DFT results

[r2SCAN+rVV10] amorphous SiO2 with 4.1 OH per nm², band of the Hf-N stretch of N bonded to two C and Hf (mixed with the rock of CH3 bonded to C; skeletal bend at N bonded to two C and Hf; the higher in wavenumber of 2 such; one mode per cell) at the reacting site before the step O-H* + O-Hf(NEtMe)3* → (O)2Hf(NEtMe)2* + HNEtMe (earlier: Hf(NEtMe)4 binds at O-H and loses NEtMe as HNEtMe), 1.5 nm² cell (remark: one small patch, and a learned potential made the glass): average length of the stretching bonds = 2.008 Å, bond-parallel Cartesian force constant k∥ between the two bonded atoms = 20.1 eV/Å², contribution of the assigned motion to the band = 29 %
[rev-vdW-DF2] bare silicon (001) surface with a 2×1 reconstruction, band of the antisymmetric B-H stretch of BH2 bonded to two Ge (one mode per cell) at the reacting site after the step BH3(g) → BH2* + H* (at the two atoms of one dimer (bare Ge and bare Ge)), 2.4 nm² cell (remark: the product may have lower forms): average length of the stretching bonds = 1.206 Å